Crystal & Space group & Theory & Result \\
\hline
Y5Ru2O12 & C2/m, No. 12 & r2SCAN & attenuation length at a wavelength of 30.4 nm from time-dependent DFT 11.0 nm; attenuation length at a wavelength of 58.4 nm from time-dependent DFT 8.9 nm; reflectivity at 30.4 nm (TDDFT) 3.3 %; reflectivity at 58.4 nm (TDDFT) 6.3 % \\
NpIrSn & Amm2 & r2SCAN & attenuation length at a wavelength of 30.4 nm from time-dependent DFT 13.3 nm; attenuation length at a wavelength of 58.4 nm from time-dependent DFT 12.7 nm; reflectivity at 30.4 nm (TDDFT) 1.36 %; reflectivity at 58.4 nm (TDDFT) 3.53 % \\
GaTa4Te4Se4 & F-43m, No. 216 & r2SCAN & attenuation length at a wavelength of 30.4 nm from time-dependent DFT 22.6 nm; attenuation length at a wavelength of 58.4 nm from time-dependent DFT 20.7 nm; reflectivity at 30.4 nm (TDDFT) 0.32 %; reflectivity at 58.4 nm (TDDFT) 8.7 % \\
AlB2-type scandium diboride & - & r2SCAN & attenuation length at a wavelength of 30.4 nm from time-dependent DFT 7.2 nm; attenuation length at a wavelength of 58.4 nm from time-dependent DFT 12.5 nm; reflectivity at 30.4 nm (TDDFT) 3.73 %; reflectivity at 58.4 nm (TDDFT) 19.6 % \\
RuSi2 & Cmce & r2SCAN & attenuation length at a wavelength of 30.4 nm from time-dependent DFT 29.8 nm; attenuation length at a wavelength of 58.4 nm from time-dependent DFT 11.7 nm; reflectivity at 30.4 nm (TDDFT) 0.56 %; reflectivity at 58.4 nm (TDDFT) 29.7 % \\
EuRu2As2 & I4/mmm, No. 139 & r2SCAN & attenuation length at a wavelength of 30.4 nm from time-dependent DFT 22.5 nm; attenuation length at a wavelength of 58.4 nm from time-dependent DFT 12.0 nm; reflectivity at 30.4 nm (TDDFT) 0.70 %; reflectivity at 58.4 nm (TDDFT) 8.3 % \\
MgFe2Mo2O8Cl2 & C2/m, No. 12 & r2SCAN & attenuation length at a wavelength of 30.4 nm from time-dependent DFT 26.2 nm; attenuation length at a wavelength of 58.4 nm from time-dependent DFT 12.3 nm; reflectivity at 30.4 nm (TDDFT) 0.29 %; reflectivity at 58.4 nm (TDDFT) 4.66 % \\
Zr6BI12 & R-3, No. 148 & r2SCAN & attenuation length at a wavelength of 30.4 nm from time-dependent DFT 30.5 nm; attenuation length at a wavelength of 58.4 nm from time-dependent DFT 27.9 nm; reflectivity at 30.4 nm (TDDFT) 0.42 %; reflectivity at 58.4 nm (TDDFT) 4.8 %; optical penetration depth at 30.4 nm divided by that at 58.4 nm 1.09 \\
potassium hexachlororuthenate(IV) (K2RuCl6) & C2/m, No. 12 & r2SCAN & attenuation length at a wavelength of 30.4 nm from time-dependent DFT 83.4 nm; attenuation length at a wavelength of 58.4 nm from time-dependent DFT 9.4 nm; reflectivity at 30.4 nm (TDDFT) 0.52 %; reflectivity at 58.4 nm (TDDFT) 8.8 % \\
Cs2TlRuF6 & Fm-3m, No. 225 & r2SCAN & attenuation length at a wavelength of 30.4 nm from time-dependent DFT 21.0 nm; attenuation length at a wavelength of 58.4 nm from time-dependent DFT 10.3 nm; reflectivity at 30.4 nm (TDDFT) 0.58 %; reflectivity at 58.4 nm (TDDFT) 6 % \\